orthorhombic TiNbB2 (Amm2); r²SCAN+rVV10; bulk modulus: 247 GPa
monoclinic Ca8Pd8Zn8H (Cm), spin polarisation off; r2SCAN; formation energy: -0.62 eV atom⁻¹